When Al2 Ca1 Mg2 (Cm, monoclinic) is calculated with PET-OMat-S (machine-learned potential) (remark: without LO-TO splitting), the top zone-centre optical mode is 346 cm⁻¹.
When As1 Ca3 Cl3 (Pm3̄m, cubic) is calculated with WC, the calculated band-gap energy is 1.67 eV.
When NiSi (P63/mmc) is calculated with SevenNet-l3i5 (machine-learned potential), the ΔE (vs. P213 phase) is 23.02 meV atom⁻¹.
We ran GGA-PBE on AlIn2GaN4 (Cm) (+1.5% shear strain between [010] and [100]) and found that its mean nearest-neighbour distance is 1.991 angstrom, its d_min(Al–first shell) is 1.887 angstrom and its distance from Al to its farthest first-shell neighbor is 1.993 angstrom.
We ran GGA-PBEsol on Au1 In1 Sn1 (Cm, monoclinic) and found that its atomic volume is 24.1 Å^3/atom.
We ran MACE-MPA-0 (machine-learned potential) on Cd2 La1 N4 Ta1 (I4̄m2, tetragonal) and found that its atomic volume is 14.3 Å^3/atom.
We ran MACE-MPA-0 (machine-learned potential) on Al1 Ga3 P3 Sb1 (P3m1, trigonal) (remark: without LO-TO splitting) and found that its top zone-centre optical mode is 429 cm⁻¹.
We ran GGA-PBEsol on Co4 Ge1 Pt1 (P6̄m2, hexagonal) and found that its heat of formation is 0.00 eV/atom.